- SiO2 on relaxed Si0.5Ge0.5(001), O atom (bonded to 2 Si at 1.61 to 1.65 Å with an angle of 134°; 3.4 Å from the defect's centre; 1.3 Å into the amorphous SiO2 from the interface) at a Ge dangling bond (backed by two Si and one Ge) (charge -1; 0.7 Å into the Si0.5Ge0.5 from the interface) in a stack: HSE06 ΔSCF (remark: atoms' shifts narrowly missed their lab check; one small model of the interface; the alloy is an ordered stand-in) E_B − ⟨E_B⟩ for O 1s (average taken inside the amorphous SiO2 without the defect) -1.40 eV
- OH-terminated bixbyite In2O3(111) with a bridging OH density of 3.4 nm⁻², O atom (in C4H13N2OSn; bonded to H and Sn) of the adsorbed product of the step O-Sn(NMe2)3* + H2O → O-Sn(NMe2)2(OH)* + HNMe2 (earlier: Sn(NMe2)4 binds at O-H and loses NMe2 as HNMe2), adsorbed at an areal density of 0.56/nm²: HSE06 ΔSCF on r2SCAN+rVV10 geometries (remark: not checked against measurements; the product may have lower forms) XPS chemical shift of O 1s vs. O bonded to 2 H in H2O(g) -4.84 eV
- fivefold-coordinated site on the α-AlF3 (01-12) surface, ligand transfer F* + SiCl(CH3)3 → Cl* + SiF(CH3)3, which hands Cl to a top Al atom (originally bonded to 5 F), 1.92 nm² surface cell: r2SCAN+rVV10 (remark: this method missed its lab check on barriers) E_a from the adsorbed state 0.61 eV, energy of the transition state relative to the isolated reactants -0.54 eV, reverse activation energy from the adsorbed products 0.66 eV
- initially bare Rh(100), after adsorbing 0.9 N per nm², reaction N(g) → N(surface), 1.15 nm² cell: RPBE//r2SCAN+rVV10 (remark: r2SCAN+rVV10 missed its lab check) average ΔE of reaction over the coverage range from zero to the present coverage -5.19 eV
- one helium atom introduced into the amorphous TaN structure, in one cell, at the highest saddle of the easiest endless path, with nearby atoms Ta 1.91, N 2.08, Ta 2.27 Å away, without zero-point energy: RPBE on rescaled r2SCAN geometries (remark: not checked against measurements; one hop may have a higher saddle; an unconverged hop may be higher; for H in metallic glasses such barriers are mostly above the measured ones; a learned potential made the glass) permeation activation energy per atom relative to He gas 3.60 eV, diffusivity activation energy (E_a) 2.77 eV
- amorphous mixed oxide of indium, gallium and zinc in the atomic proportions 1:1:4, O atom (of a hydroxyl; neighbours Zn at 2.01 Å (which has 4 O), Zn at 2.06 Å (3 O), Zn at 2.08 Å (5 O); H at 1.025 Å; 1.03 Å from the defect) at interstitial H (charge -1; as a hydroxyl; nearest metals Zn at 2.3 Å, Zn at 2.5 Å, Zn at 2.5 Å, Zn at 2.6 Å and Zn at 2.9 Å): HSE06 ΔSCF on r2SCAN geometries (remark: a learned potential made the glass; metals trap two of the electrons, and in HSE06 such forms are almost never as stable as charge +1; includes a lasting rearrangement of the glass; without the cell's charged background, about 0.2 eV higher per unit of positive charge) O 1s XPS binding energy shift vs. the mean over O atoms in the defect-free film 0.96 eV
- IGZO (#10), Si on the Ga site next to N on the O site (Si_Ga–N_O), ordered-cation model, O site with local environment Ga×2, Zn×2, mean 2.03 Å, N↑ − N↓ equivalent to 1 μB at q = +3 and 0 μB at q = +2: HSE06 (remark: the pair isn't bound at some charges; such values missed their lab check) effective vibrational quantum ħΩ at charge +3 along the generalized coordinate Q between charge states +3 and +2 29 meV, relaxation energy in charge state +2, from the equilibrium geometry of charge state +3 1.72 eV, Huang–Rhys S of the final charge state +2 after a vertical transition at the geometry of charge state +3 47, effective vibrational quantum ħΩ at charge +2 along the generalized coordinate Q between charge states +3 and +2 34 meV
- surface reaction SiHCl3(a) → SiCl3(a) + H(a) on the Si termination of Mo3Si(110) in the presence of 8.9 preadsorbed Si atoms per nm², surface cell area 1.35 nm²: r2SCAN+rVV10//rev-vdW-DF2 (remark: the same calculation in rev-vdW-DF2 missed its lab check on clean surfaces' barriers) E_a from the adsorbed reactant 0.43 eV, transition-state energy referenced to the vapour-phase reactant -0.04 eV